DFT results

SrLa [Pm-3m]; LDA; computed band gap E_g 0.00 eV
YHf₂Nb [Pmm2, No. 25]; PBE; lowest zone-center optical phonon frequency (negative if imaginary) 55.55 cm⁻¹
YInN₂ [R3̄m, No. 166]; PET-MAD-S 1.6 (machine-learned potential); cell volume per atom 13.5 Å3/atom
PbAg₂O₂ [I4₁/amd, No. 141]; PBEsol; heat of formation -0.38 eV/atom